Calculated properties

PET-MAD (a learned potential) gives a (20-23) GB in Ru with C inserted in interstice 1 a grain boundary segregation energy per defect of -1.27 eV and a grain boundary expansion of 0.355 Å.